Computed values

crystal & symmetry & system & method & remark & result & lab value \\
\hline
InAl4P2As3 & R3m & - & r²SCAN & - & calculated widest gap near the Fermi level 1.088 eV; calculated gap between filled and empty levels 1.088 eV & - \\
MgMn4O6 & P-1 & substitutional ruthenium impurity at the manganese site (site 1 of 2), substitution level 1/12 & HSE & - & calculated widest gap near the Fermi level 1.447 eV; calculated gap between filled and empty levels 1.447 eV; net spin moment of the cell 1 μB; largest spin moment on one atom 3.960 μB & - \\
InAlSb2 & P-4m2 & with +1% equibiaxial strain applied parallel to (001) & PBEsol0 & - & calculated widest gap near the Fermi level 2.061 eV; calculated gap between filled and empty levels 2.061 eV & - \\
α-Ga4GeO8 & - & neutral gallium vacancy defect (6-fold site), 26-atom simulation cell & GGA-PBE & - & calculated widest gap near the Fermi level 1.914 eV; calculated gap between filled and empty levels 0.000 eV & - \\
Cd8S5Se3 & P3m1 & substitutional chlorine impurity at the sulfur site (site 3 of 5), substitution level 1/15 & PBE+D3 & - & calculated widest gap near the Fermi level 0.578 eV; calculated gap between filled and empty levels 0.000 eV & - \\
MgZnO2 & P3m1 & substitutional nitrogen impurity at the oxygen site (next to 3 Mg and 1 Zn), substitution level 1/18 & HSE06@PBE & doubtful & calculated widest gap near the Fermi level 1.607 eV & Mg0.5Zn0.5O (alloy): band gap 4.5 eV (film) \\
ScIn3N4 & P-43m & C substituting for N, 1 in 16 & GGA-PBEsol & - & calculated widest gap near the Fermi level 0.396 eV; calculated gap between filled and empty levels 0.396 eV & - \\
Sn3S4Se2 & - & sheet & HSE06@PBE & - & calculated widest gap near the Fermi level 1.863 eV; calculated gap between filled and empty levels 1.863 eV & - \\
wurtzite BP & P63mc & - & rSCAN & - & calculated widest gap near the Fermi level 1.279 eV; calculated gap between filled and empty levels 1.279 eV & BP (zinc blende, F-43m): band gap 2.0 eV \\
InAlN2 & P3m1 & neutral Li interstitial, 36-atom cell & GGA-PBEsol & - & calculated widest gap near the Fermi level 0.934 eV; calculated gap between filled and empty levels 0.000 eV & Al0.5In0.5N (alloy, wurtzite, P63mc): optical gap 2.56 eV (film, sputtered on sapphire, degenerate n-type 10^20-10^21 cm-3, Burstein-Moss shifted) \\
SnGeSi2O8 & Pm & neutral germanium-on-silicon antisite (site 2 of 2), 48-atom simulation cell & HSE06@PBE & - & calculated widest gap near the Fermi level 4.290 eV; calculated gap between filled and empty levels 4.290 eV & - \\
β-Si3N4 & - & neutral silicon vacancy defect, 42-atom simulation cell & HSEsol & - & calculated widest gap near the Fermi level 3.626 eV; calculated gap between filled and empty levels 0.707 eV; net spin moment of the cell 4 μB; largest spin moment on one atom 0.684 μB & undoped Si3N4 (amorphous): band gap 5.0 eV (298 K) \\